Computed values

compound & symmetry & system & method & surface energy γ [J m-2] \\
\hline
Mo2PtC & P-3m1 & (10-10) surface, 7.5 Å film & r2SCAN & 2.1 \\